DFT results

Q: What does DFT-PBEsol give for Cd<sub>3</sub>ZnO<sub>4</sub> (cadmium zinc oxide) [No. 6] (+1.8% shear strain between [001] and [010])?
A: The strain energy E<sub>s</sub> is 0.276 meV/atom and the shear stress τ is 0.333 GPa.